Computed values

We ran B3LYP on a Sb-on-As substitution (site 4 of 4) in As$_4$GaIn$_3$ (No. 160) (1-in-16 replacement) and found that its calculated energy gap between occupied and unoccupied states is 0.000 eV.
When Ir6Pt (R-3m) is calculated with LAK, the electronic DOS in a window of about ±0.4 eV centered on the Fermi energy is 1.007 states/eV per atom.
When a (11-20)-oriented surface of AlN$_4$Sc$_3$ (No. 166) (t$_{film}$ = 7.8 Å) is calculated with DFT-PBEsol, the ionization energy is 3.38 eV.
When the (001) surface of HfTiSi (Cmcm) (10.7 Å film) is calculated with DFT-r2SCAN (remark: doubtful: it includes the strain energy of another functional's geometry), the specific surface energy is 1.51 J m-2.
When the (11-20) surface of InAl2Sb3 (P3m1) (6.7 Å film) is calculated with PET-OMat-S (machine-learned potential), the specific surface energy is 0.46 J m-2.
We ran PBE+D3(BJ) on a 2D sheet of GaInSe$_2$ (No. 8) (1L) and found that its effective mass of electrons is 0.17 m_e.
We ran DFT-PBE on a neutral vacancy on the Si sublattice (site 2 of 4) in GePbSi$_4$ (No. 156) (24-atom host supercell) and found that its electronic DOS in a window of about ±0.4 eV centered on the Fermi energy is 0.254 states/eV per atom.
When the (100) surface of GeSi3 (C2) (10.1 Å film, hydrogen-capped) is calculated with DFT-r2SCAN, the conduction band minimum below the vacuum level is 3.78 eV.
We ran DFT-PBE on a neutral interstitial N atom in gold (27-atom host supercell) and found that its maximum host-atom displacement Δr$_{max}$ is 0.241 Å.
When PtCu2 (I4/mmm) is calculated with DFT-PBEsol, the cell parameter a is 2.771 Å, the lattice parameter c is 9.803 Å, the ρ is 14.21 g/cm3, the ⟨d$_{NN}$⟩ is 2.506 Å and the minimum distance between any two atoms is 2.460 Å.
When a (10-10)-oriented surface of Mg$_2$PtSi (No. 194) (t$_{film}$ = 11.0 Å) is calculated with PET-OMat-S (machine-learned potential), the specific surface energy is 1.35 J m-2.
We ran r2SCAN+D3(BJ) on a neutral vacancy on the As sublattice (next to 4 Ga) in As$_4$Ga$_3$In (No. 38) (32-atom supercell, elemental reference states) (remark: doubtful: it includes the strain energy of another functional's geometry) and found that its energy of formation is 3.98 eV.
We ran DFT-PBE on a (10-10)-oriented surface of C$_3$V$_2$W (No. 190) (t$_{film}$ = 8.5 Å) (remark: doubtful: it includes the strain energy of another functional's geometry) and found that its specific surface energy is 2.92 J m-2.
We ran PBE+D3(BJ) on a sheet of TiSSe (R3m) (3 layers) and found that its energy of cleavage is 0.55 J m-2.
When GaAl5AsP5 (Cm) is calculated with DFT-PBE, the mean nearest-neighbour (NN) distance of arsenic for a coordination number of 6 is 2.628 Å and the mean nearest-neighbour (NN) distance of phosphorus for a coordination number of 6 is 2.550 Å.
We ran optB88-vdW on the (100) surface of In2AlAs3 (I-4m2) (6.3 Å film) (remark: doubtful: it includes the strain energy of another functional's geometry) and found that its specific surface energy is 0.73 J m-2.
We ran PBE+D3(BJ) on Au$_2$BrCs$_2$I$_5$ (No. 42) and found that its directionally averaged hole effective mass (harmonic mean) is 0.243 m_e.
We ran DFT-PBE on a (10-10)-oriented surface of N$_3$TiZr$_2$ (No. 164) (t$_{film}$ = 10.9 Å) and found that its electronic DOS in a window of about ±0.2 eV centered on the Fermi energy is 0.373 states/eV per atom.
We ran DFT-HSE06 on bronze-phase titania and found that its calculated band gap is 4.28 eV. In the lab, it shows a band gap of 3.0 eV (TiO2 (B), n-type).
When a (0001)-oriented surface of 4H-copper (t$_{film}$ = 4.2 Å) is calculated with DFT-PBE, the ⟨d$_{NN}$⟩ is 2.563 Å, the film thickness measured between the outermost atomic centers is 2.087 Å and the minimum distance between any two atoms is 2.563 Å.
We ran DFT-HSE06 on a (1 1 0)-oriented surface of half-Heusler AuScSn (No. 216) (t$_{film}$ = 4.6 Å) and found that its calculated band gap is 0.76 eV.
We ran DFT-PBEsol on a (1 1 0)-oriented surface of GeSiZr (No. 22) (t$_{film}$ = 4.4 Å) and found that its work function φ is 3.85 eV.
When GeHfSi$_3$Ti (No. 5) is calculated with DFT-PBE, the cell parameter a is 4.989 Å, the cell length b is 8.555 Å, the lattice parameter c is 5.071 Å, the ρ is 6.751 g/cm3, the ⟨d$_{NN}$⟩ is 2.620 Å and the lattice parameter β (conventional cell) is 119.4 degrees.
When HfN$_2$Ti$_2$Zr (No. 65) is calculated with DFT-PBEsol, the mean atomic volume is 13.7 Å³ per atom.
When Al$_4$CuPt$_3$ (No. 146) is calculated with PET-OMAD-S (machine-learned potential), the bulk modulus K is 165 GPa.
We ran HSE06@PBE on a sheet of 1T-SnSe2 (P-3m1) (2 layers) and found that its calculated band gap is 1.23 eV. As measured, SnSe2 (P-3m1) has a band gap of 1.0 eV (n-type).
When a (110)-oriented film of HfRu (thickness: approx. 11 Å) is calculated with DFT-PBE, the work function φ is 4.34 eV.
We ran AM05 on the (100) surface of HfPtSi2 (Pmn21) (4.1 Å film) and found that its specific surface energy is 1.51 J m-2.
When chalcopyrite silver thiogallate (No. 122) is calculated with DFT-HSE06, the calculated band gap is 2.09 eV. Experimentally, it has a band gap of 2.7 eV (chalcopyrite, 298 K).
We ran AM05 on the (100) surface of TiVO4 (Cmmm) (6.5 Å film) and found that its net magnetization is 0.17 μB per atom.
We ran DFT (LDA) on Bi$_2$Sb$_2$SeTe$_5$ (No. 8) and found that its calculated band gap is 0.40 eV.
We ran DFT (LDA) on a (0 0 1)-oriented surface of B1 indium(III) nitride (t$_{film}$ = 18.6 Å) and found that its electronic DOS in a window of about ±0.2 eV centered on the Fermi energy is 0.180 states/eV per atom.